Calculated properties

Al7BN8 [Cm], Na_i center, alloy with ordered site occupancies / r²SCAN / QTAIM charge of the Na atom with the defect in the +1 charge state 0.79 e / QTAIM charge of the Na atom with the defect in the 0 charge state 0.80 e
Ge, Na_Ge center / r²SCAN / QTAIM charge of the Na atom with the defect in the -1 charge state 0.81 e / QTAIM charge of the Na atom with the defect in the -3 charge state 0.79 e
molybdenite (MoS2) [P63/mmc], Na_Mo center / r2SCAN+rVV10 (remark: this charge state isn't settled) / QTAIM charge of the Na atom with the defect in the -1 charge state 0.81 e / QTAIM charge of the Na atom with the defect in the -2 charge state 0.81 e
InAl7N8 [Cm], Na_In center, alloy with ordered site occupancies / r²SCAN (remark: this charge state isn't settled) / QTAIM charge of the Na atom with the defect in the +4 charge state 0.86 e / QTAIM charge of the Na atom with the defect in the -2 charge state 0.80 e
tetragonal BaTiO3 [P4mm], Na_Ti center / r²SCAN (remark: the perfect host is probably unstable at 0 K; this charge state isn't settled) / QTAIM charge of the Na atom with the defect in the 0 charge state 0.85 e / QTAIM charge of the Na atom with the defect in the -3 charge state 0.85 e
normal spinel MgAl2O4, Na_i center / r²SCAN / QTAIM charge of the Na atom with the defect in the +1 charge state 0.83 e
monoclinic ZrO2, Na_Zr center / r²SCAN (remark: this charge state isn't settled) / QTAIM charge of the Na atom with the defect in the +1 charge state 0.86 e / QTAIM charge of the Na atom with the defect in the -1 charge state 0.87 e / QTAIM charge of the Na atom with the defect in the -3 charge state 0.87 e